DFT results

Task: estimate the r²SCAN result for tetragonal AgAuF4 (I4/mcm) (at 300 K).
Answer: lattice thermal conductivity 1.3 W/(m K), isotopically pure lattice thermal conductivity 1.3 W/(m K), lattice thermal conductivity in 100 nm grains 1.1 W/(m K), lattice thermal diffusivity 0.51 mm²/s, isochoric heat capacity 2.46 MJ/(m³ K) and heat capacity weighted anharmonic linewidth percent of frequency 7.1

Q: What does r2SCAN+rVV10 give for tetragonal Cu2CdSnTe4 (I-42m) (at 300 K)?
A: The lattice thermal conductivity is 4.9 W/(m K), the isotopically pure lattice thermal conductivity is 5.0 W/(m K), the lattice thermal conductivity in 100 nm grains is 2.5 W/(m K), the lattice thermal diffusivity is 3.7 mm²/s, the isochoric heat capacity is 1.35 MJ/(m³ K) and the heat capacity weighted anharmonic linewidth percent of frequency is 1.9.